DFT results

Sb interstitial in a-InGaZnO$_{4}$, charge state +5, averaged over the lowest-energy site in each cell
functional: r2SCAN
remark: this method missed its lab check; a learned potential made the glass
distance from Sb to its nearest atom: 1.94 Å

Sb interstitial in a-Si$_{3}$N$_{4}$, charge state -1, averaged over the lowest-energy site in each cell
functional: r2SCAN
remark: this method missed its lab check; a learned potential made the glass; the guest binds to a flaw of the glass in some cells
distance from Sb to its nearest atom: 2.20 Å

Cu (Fm$\bar{3}$m), substitutional Sb on the Cu site at the 1/2⟨110⟩ edge dislocation, Burgers vector b = 1/2⟨110⟩, ξ = ⟨112⟩, glide on (111), linear defect density of 1 per 8.7 Å
functional: PBEsol
distance from Sb to its nearest atom (in the bulk): 2.61 Å
Löwdin charge of Sb (in the bulk): -0.72 e

an extra Sb atom in amorphous Si2N2O, charge +2, mean over cells' lowest sites
functional: r2SCAN
remark: this method missed its lab check; a learned potential made the glass; the guest binds to a flaw of the glass in some cells
distance from Sb to its nearest atom: 2.07 Å